Q: What does r²SCAN+rVV10 give for the reaction O-H* + MoF6 → O-MoF5* + HF at a full inhibitor layer of ethanol (bound by EtOH + OH* → C2H5O* + H2O; 3.4 per nm²) on non-crystalline SiO2 with 4.1 surface OH groups per square nanometer (lateral cell area: 1.45 nm²) (remark: one patch of a glass that a learned potential made; the slab has a lower form)?
A: The TS bond length of the reacting H–F pair is 1.09 Å, the TS bond length of the reacting Mo–O pair is 2.05 Å, the TS bond length of the reacting O–H pair is 1.26 Å and the TS bond length of the reacting Mo–F pair is 2.17 Å.